{"compound": "(100)-oriented Si substrate (2×1, every dimer atom bonded to one H) relative to an amorphous SiO2 substrate (4.1 OH/nm²)", "system": "initial uptake of Ge2H6 with no inhibitor, partial pressure of the precursor: 10 Pa", "method": "transition-state theory on rev-vdW-DF2//r2SCAN+rVV10 (no better than guessing on published processes)", "remark": "this method missed its lab check on sticking probabilities; first steps on ideal surfaces, not a film's selectivity; one patch of a glass that a learned potential made; the slab has a lower form; this approach missed its lab check on selectivity", "base-10 logarithm of the ratio of uptake rates on H-passivated Si versus SiO2 at 400 °C": -3.3, "base-10 logarithm of the ratio of uptake rates on H-passivated Si versus SiO2 at 500 °C": -2.7, "base-10 logarithm of the ratio of uptake rates on H-passivated Si versus SiO2 at 600 °C": -2.3}